First-principles data

## a-InGaZnO$_4$, O atom (bonded to 2 In and 1 Ga; to 3 In and 1 Ga without the defect; 2.36 Å from the defect) at an O vacancy holding one H (charge +1; as H on metal; the missing O was bonded to 3 In and 1 Ga; nearest metals In at 1.9 Å, In at 2.1 Å, Ga at 2.4 Å, In at 2.4 Å and Ga at 3.3 Å)
r2SCAN meta-GGA results
remark: not checked against measurements; a learned potential made the glass; includes a lasting rearrangement of the glass; without the cell's charged background, about 0.2 eV higher per unit of positive charge; with the core hole its sign may differ
initial-state chemical shift of the O 1s binding energy from its mean in the defect-free film: -0.10 eV
initial-state contribution to the O 1s binding energy shift, referenced to the same atom with no defect present: 0.46 eV

## amorphous In-Ga-Zn-O (In:Ga:Zn = 10:1:1), O atom (bonded to 3 In; 2.99 Å from the defect) at an O vacancy (charge +2; the missing O was bonded to 3 In; nearest metals In at 1.7 Å, In at 2.3 Å, In at 2.4 Å, In at 3.1 Å and In at 3.3 Å)
r2SCAN meta-GGA results
remark: not checked against measurements; a learned potential made the glass; includes a lasting rearrangement of the glass; without the cell's charged background, about 0.2 eV higher per unit of positive charge; with the core hole its sign may differ
initial-state chemical shift of the O 1s binding energy from its mean in the defect-free film: -0.32 eV
initial-state contribution to the O 1s binding energy shift, referenced to the same atom with no defect present: 0.12 eV

## amorphous In-Ga-Zn-O (In:Ga:Zn = 2:1:1), O atom (bonded to 3 In and 1 Ga; 3.81 Å from the defect) at an O vacancy (charge +2; the missing O was bonded to 3 In and 1 Zn; nearest metals In at 2.2 Å, In at 2.2 Å, In at 2.4 Å, Zn at 2.9 Å and In at 3.6 Å)
r2SCAN meta-GGA results
remark: not checked against measurements; a learned potential made the glass; includes a lasting rearrangement of the glass; without the cell's charged background, about 0.2 eV higher per unit of positive charge; with the core hole its sign may differ
initial-state chemical shift of the O 1s binding energy from its mean in the defect-free film: 0.41 eV
initial-state contribution to the O 1s binding energy shift, referenced to the same atom with no defect present: -0.09 eV

## amorphous In-Ga-Zn-O (In:Ga:Zn = 1:3:2), O atom (bonded to 1 In, 1 Ga and 2 Zn; 3.53 Å from the defect) at interstitial H (charge +1; as a hydroxyl; nearest metals Ga at 2.4 Å, Zn at 2.5 Å, Zn at 2.8 Å, Zn at 2.9 Å and Zn at 2.9 Å)
r2SCAN meta-GGA results
remark: not checked against measurements; a learned potential made the glass; without the cell's charged background, about 0.2 eV higher per unit of positive charge; with the core hole its sign may differ
initial-state chemical shift of the O 1s binding energy from its mean in the defect-free film: -0.27 eV
initial-state contribution to the O 1s binding energy shift, referenced to the same atom with no defect present: 0.03 eV

## amorphous In-Ga-Zn oxide (In:Ga:Zn = 1:3:6), O atom (bonded to 1 In, 1 Ga and 2 Zn; 3.13 Å from the defect) at an O vacancy (charge +2; the missing O was bonded to 1 In, 1 Ga and 1 Zn; nearest metals Ga at 2.3 Å, Zn at 2.4 Å, In at 2.5 Å, Ga at 2.7 Å and Zn at 3.2 Å)
r2SCAN meta-GGA results
remark: not checked against measurements; a learned potential made the glass; without the cell's charged background, about 0.2 eV higher per unit of positive charge; with the core hole its sign may differ
initial-state chemical shift of the O 1s binding energy from its mean in the defect-free film: 0.02 eV
initial-state contribution to the O 1s binding energy shift, referenced to the same atom with no defect present: 0.02 eV

## amorphous In-Ga-Zn-O (In:Ga:Zn = 1:4:1), O atom (bonded to 4 Ga; to 3 Ga without the defect; 3.33 Å from the defect) at interstitial H (charge -1; as a hydroxyl; nearest metals Ga at 2.4 Å, Ga at 2.4 Å, Ga at 2.4 Å, Ga at 2.5 Å and Ga at 2.8 Å)
r2SCAN meta-GGA results
remark: not checked against measurements; a learned potential made the glass; it may ionize in a larger cell; metals trap two of the electrons, and in HSE06 such forms are almost never as stable as charge +1; without the cell's charged background, about 0.2 eV higher per unit of positive charge; with the core hole its sign may differ
initial-state chemical shift of the O 1s binding energy from its mean in the defect-free film: 0.10 eV
initial-state contribution to the O 1s binding energy shift, referenced to the same atom with no defect present: -0.12 eV

## amorphous In-Ga-Zn-O (In:Ga:Zn = 3:1:2), O atom (bonded to 1 In and 2 Ga; to 1 In and 3 Ga without the defect; 2.18 Å from the defect) at an O vacancy holding two H (charge 0; as two H on metals; the missing O was bonded to 2 In and 1 Ga; nearest metals In at 1.8 Å, Ga at 2.1 Å, In at 2.4 Å, Ga at 3.1 Å and Zn at 3.4 Å)
r2SCAN meta-GGA results
remark: not checked against measurements; a learned potential made the glass; includes a lasting rearrangement of the glass; with the core hole its sign may differ
initial-state chemical shift of the O 1s binding energy from its mean in the defect-free film: -0.18 eV
initial-state contribution to the O 1s binding energy shift, referenced to the same atom with no defect present: 0.16 eV

## a-Ga$_2$O$_3$, O atom (bonded to 3 Ga; 3.63 Å from the defect) at interstitial H (charge -1; as a hydroxyl; nearest metals Ga at 2.2 Å, Ga at 2.7 Å, Ga at 3.0 Å, Ga at 3.2 Å and Ga at 3.3 Å)
r2SCAN meta-GGA results
remark: not checked against measurements; a learned potential made the glass; metals trap two of the electrons, and in HSE06 such forms are almost never as stable as charge +1; includes a lasting rearrangement of the glass; without the cell's charged background, about 0.2 eV higher per unit of positive charge; with the core hole its sign may differ
initial-state chemical shift of the O 1s binding energy from its mean in the defect-free film: 0.31 eV
initial-state contribution to the O 1s binding energy shift, referenced to the same atom with no defect present: 0.34 eV